Calculated properties

[SevenNet-0 (machine-learned potential)] Fe2InNb (Fm-3m, no. 225), neutral indium-on-niobium antisite (In_Nb), 32-atom supercell, referenced to the pure elements: formation enthalpy = 1.33 eV
[PET-OMat-S (machine-learned potential)] P3Ti5 (P63/mcm, no. 193), neutral titanium vacancy defect (Vac_Ti) (5-fold site), supercell of 32 atoms, under phosphorus-rich conditions: formation enthalpy = 0.51 eV
[PET-MAD-S 1.6 (machine-learned potential)] AgAu (P-3m1, no. 164), neutral silver vacancy defect (Vac_Ag), supercell of 36 atoms, under gold-rich conditions: formation enthalpy = 0.78 eV
[DFT-PBEsol] Ag3Al (P4/mmm, no. 123), neutral aluminum vacancy defect (Vac_Al), supercell of 32 atoms, under aluminum-rich conditions: formation enthalpy = 0.65 eV
[DFT-PBEsol] Hg3Se4Zn (I-42m, no. 121), neutral selenium vacancy defect (Vac_Se), 32-atom supercell, referenced to the pure elements: formation enthalpy = 1.75 eV
[DFT-r2SCAN] Mg2STe3Zn2 (Pm, no. 6), neutral tellurium vacancy defect (Vac_Te) (site 2 of 3), 32-atom supercell, referenced to the pure elements: formation enthalpy = 3.41 eV
[DFT-r2SCAN] La3MgO (Pm-3m, no. 221), neutral magnesium vacancy defect (Vac_Mg), 40-atom supercell, referenced to the pure elements (remark: doubtful): formation enthalpy = 2.09 eV
[DFT-r2SCAN] GaIn3S4Te2 (Cm, no. 8), neutral indium vacancy defect (Vac_In) (site 3 of 3), 30-atom supercell, referenced to the pure elements (remark: doubtful: a missing or small moment may come from starting with too little spin, or none): formation enthalpy = 2.46 eV
[AM05] NiRh5Ta2 (Pbam, no. 55), neutral rhodium vacancy defect (Vac_Rh) (site 3 of 3), 32-atom supercell, referenced to the pure elements (remark: doubtful: it includes the strain energy of another functional's geometry): formation enthalpy = 3.15 eV
[DFT-r2SCAN] Hf3S4Te2 (P-3m1, no. 164), neutral tellurium vacancy defect (Vac_Te), 36-atom supercell, referenced to the pure elements (remark: doubtful: it includes the strain energy of another functional's geometry): formation enthalpy = 2.86 eV
[HSE06+D3(BJ)] Pt3Se8Ta (P-3m1, no. 164), neutral selenium vacancy defect (Vac_Se) (site 4 of 4), 36-atom supercell, referenced to the pure elements (remark: doubtful: it includes the strain energy of another functional's geometry): formation enthalpy = 2.16 eV
[vdW-DF2] CaCu2Zr (P4/mmm, no. 123), neutral copper vacancy defect (Vac_Cu), 32-atom supercell, referenced to the pure elements (remark: doubtful: it includes the strain energy of another functional's geometry): formation enthalpy = 0.89 eV